First-principles data

With r2SCAN+rVV10, we obtain for Ba4H4ICl3 (P4mm) an energy spacing of the two uppermost valence bands of 0.25 eV.

Calculations on Mg6Ir5In (Cmmm) with r²SCAN yield an ε_2^inter(0.5 eV) of 76, an ε_2^inter(0.75 eV) of 58, an ε_2^inter(1 eV) of 52, an ε_2^inter(1.25 eV) of 34, an ε_2^inter(1.5 eV) of 24 and an ε_2^inter(2 eV) of 19.